Within PBE+D3(BJ), orthorhombic SnO (Pmn21, No. 31) is found to have a hole effective mass (harmonic mean over directions) of 0.913 m_0.
monoclinic Si3Ge3N8 (C2, No. 5) was studied in PBEsol (remark: doubtful), where its hole effective mass (harmonic mean over directions) equals 1.400 m_0.
Within PBE, NaLi2N3O6 (Imm2) (remark: doubtful) is found to have a hole effective mass (harmonic mean over directions) of 4.077 m_0.
Within RPBE, Mg3CdO4 (P-43m) (remark: doubtful) is found to have a hole effective mass (harmonic mean over directions) of 1.570 m_0.
monoclinic W3MoS4O4 (Cm, No. 8) was studied in PBE+D3(BJ), where its hole effective mass (harmonic mean over directions) equals 0.525 m_0 and its energy of mixing ΔE_mix (reference states: W3MoS8 and W3MoO8, both in space group Imm2) equals 54.92 meV/atom.
monoclinic InBGa4Al6Sb12 (Cm, No. 8) was studied in TPSS, where its hole effective mass (harmonic mean over directions) equals 0.132 m_0.
β-PbO (Pbcm) was studied in PBE+D3(BJ), where its hole effective mass (harmonic mean over directions) equals 2.204 m_0.
A sheet of 1T-SnSe2 (P-3m1) (4 layers) was studied in PBE+D3(BJ), where its hole effective mass (harmonic mean over directions) equals 1.112 m_0.